formula & symmetry & functional & computed band gap [eV] \\
\hline
manganese iron silicide (Mn$_2$FeSi$_3$) & Cmmm & HSE12 & 0.00 \\
tungsten molybdenum germanide (WMoGe$_4$) & C2/m & r²SCAN-L & 0.00 \\
cadmium bismuth nitride (CdBi$_3$N) & Pm$\bar{3}$m & HSE & 0.00 \\
Be2Hg4TeSe5 & Cm & GGA-PBEsol & 0.20 \\